First-principles data

## Zn2Si in No. 225
PET-OMAD-S (machine-learned potential) results
remark: without LO-TO splitting
maximum zone-center phonon frequency (no LO-TO splitting): 233 cm⁻¹

## Co3Pt2PdNi6 in No. 25
EAM (force field) results
remark: without LO-TO splitting
maximum zone-center phonon frequency (no LO-TO splitting): 293 cm⁻¹

## V2MoIr9 in No. 123
PBEsol results
remark: without LO-TO splitting
maximum zone-center phonon frequency (no LO-TO splitting): 267 cm⁻¹

## AuGa4Sb in No. 166
PBEsol results
remark: without LO-TO splitting
maximum zone-center phonon frequency (no LO-TO splitting): 163 cm⁻¹

## GdHfN2 in No. 166
PET-OMat-S (machine-learned potential) results
remark: without LO-TO splitting
maximum zone-center phonon frequency (no LO-TO splitting): 528 cm⁻¹

## HfPd2NiGe2 in No. 115
PET-OMat-S (machine-learned potential) results
remark: without LO-TO splitting
maximum zone-center phonon frequency (no LO-TO splitting): 194 cm⁻¹

## Ni2Cu5 in No. 166
PET-OMat-S (machine-learned potential) results
remark: without LO-TO splitting
maximum zone-center phonon frequency (no LO-TO splitting): 278 cm⁻¹

## LiLa2TaO6 in P21/c
revPBE0 results
remark: without LO-TO splitting
maximum zone-center phonon frequency (no LO-TO splitting): 741 cm⁻¹

## La4Sc2O in No. 139
HSE06 results
remark: without LO-TO splitting
maximum zone-center phonon frequency (no LO-TO splitting): 338 cm⁻¹

## LaYP2 in No. 166
MACE-MPA-0 (machine-learned potential) results
remark: without LO-TO splitting
maximum zone-center phonon frequency (no LO-TO splitting): 284 cm⁻¹

## La4SbP2Se in P2/m
HSE06 results
remark: without LO-TO splitting
maximum zone-center phonon frequency (no LO-TO splitting): 254 cm⁻¹

## Sc4SiS4 in No. 9
PET-OMat-S (machine-learned potential) results
remark: without LO-TO splitting
maximum zone-center phonon frequency (no LO-TO splitting): 407 cm⁻¹

## Cd6InSb in No. 139
PBEsol results
remark: without LO-TO splitting
maximum zone-center phonon frequency (no LO-TO splitting): 165 cm⁻¹

## C8H4N2Se2 in No. 14, under 1.5 GPa
rVV10 results
remark: without LO-TO splitting
maximum zone-center phonon frequency (no LO-TO splitting): 3135 cm⁻¹

## β-BaCu2S2, uniaxial strain ∥ [110]: -0.75%
PBEsol results
remark: without LO-TO splitting
maximum zone-center phonon frequency (no LO-TO splitting): 299 cm⁻¹

## Ag3Mn3VTe8 in R-3m
PET-OMat-S (machine-learned potential) results
remark: without LO-TO splitting
maximum zone-center phonon frequency (no LO-TO splitting): 195 cm⁻¹